Formula, Space group, System, Functional, Remark, Result, experimental value
IrNiCu2, P4mm, -, r2SCAN, -, formation energy 0.09 eV/atom, -
TaHfV2N4, Pmm2, -, HSE06, -, density of states within about 0.2 eV of the Fermi level 0.370 states/eV per atom, -
MgZnGeSeS3, P1, -, WC, -, hole mass (harmonic mean over directions) 0.428 m_e; energy of mixing from MgZnGeS4 and MgZnGeSe4 in the I-4 structure 2.780 meV/atom, -
Ni3Co4Ge2, P-3m1, -, r2SCAN, -, density of states within about 0.2 eV of the Fermi level 0.793 states/eV per atom; spin polarisation near the Fermi level -53.67 %; largest spin moment on one atom 1.698 μB, -
Sn3PbSi2, Imm2, -, PBEsol, -, lowest optical phonon at the zone centre (negative if imaginary) 29.68 cm⁻¹, -
Nb2Pd, Fmmm, -, OFR2, -, density of states within about 0.2 eV of the Fermi level 0.703 states/eV per atom; mean Fermi velocity 5.090 10⁵ m/s, -
Mg3TeS2, Cmc21, -, TPSS, doubtful, hole mass (harmonic mean over directions) 3.047 m_e, -
MgRhCu2, I-4m2, -, LDA, -, density of states within about 0.2 eV of the Fermi level 0.477 states/eV per atom; mean Fermi velocity 4.954 10⁵ m/s, -
CdN6, C2, -, r2SCAN, -, static dielectric constant 8.3, -
TiIrRhIn, I-4m2, -0.5% biaxial strain in the (001) plane, PBEsol, without LO-TO splitting, highest zone-center phonon 246 cm-1, -
HfZrGa, P6_3/mmc, -, LDA, -, density of states within about 0.2 eV of the Fermi level 0.900 states/eV per atom, -
ordered Mg0.5Zn0.5O, I4_1/amd, -1.6% [001] uniaxial strain, PET-MAD-S 1.6 (machine-learned potential), -, mean lattice thermal conductivity at 300 K 15.03 W/(m K); lattice thermal conductivity across the c axis at 300 K 14.66 W/(m K); lattice thermal conductivity along the c axis at 300 K 15.77 W/(m K); mean lattice thermal conductivity at 300 K with a single isotope of each element 15.23 W/(m K), -
TiRuNiAl, F-43m, lattice fixed to that of TiFeNiAl, LDA, -, density of states within about 0.2 eV of the Fermi level 0.676 states/eV per atom; mean Fermi velocity 3.519 10⁵ m/s; largest spin moment on one atom 0.000 μB, -
MgZrN2, R-3m, -, r2SCAN-L, -, volume 11.4 Å³/atom, -
Ti2TaMo2, R-3m, -, MACE-MPA-0 (machine-learned potential), -, volume 16.4 Å³/atom, -
Ta3C2S, P6_3/mmc, lattice fixed to that of Ta3B2S, HSE06, -, theoretical band gap 0.00 eV, -
Pb2Sn2Se2TeS, Cm, +0.8% uniaxial strain along [010], HSE06, -, longest distance from Te to its first shell of neighbours 3.325 Å; mean transverse strain -0.291 %, -
InGa6As7, I-4m2, -, GFN1-xTB (tight binding), -, elastic constant C44 31.05 GPa; Poisson's ratio (Hill average) 0.305; Vickers hardness (empirical estimate) 3.951 GPa; longitudinal speed of sound in a polycrystal 4.237 km/s; transverse speed of sound in a polycrystal 2.245 km/s; elastic Debye temperature 258.4 K, -
Mg6SSe2Te3, Pm, -2.4% biaxial strain in the (100) plane, PBEsol, -, static dielectric constant 7.7, -
Cr3Fe3Ir2N2, Fmmm, -, r2SCAN, -, theoretical band gap 0.00 eV, -
Bi2Ti4O11, C2/m, -, AM05+U, -, theoretical band gap 2.52 eV, "Bi2Ti4O11 (monoclinic, C2/c): optical gap = 3.24 eV (powder, UV-Vis diffuse reflectance)"
AgRh2Si, P4/mmm, -, rSCAN, -, formation energy -0.44 eV/atom, -
Ca3BPO3, P6_3/mmc, -, PBEsol, without LO-TO splitting, highest zone-center phonon 1295 cm-1, -
Y2NiZn, Fm-3m, -, SOGGA, -, theoretical band gap 0.00 eV, -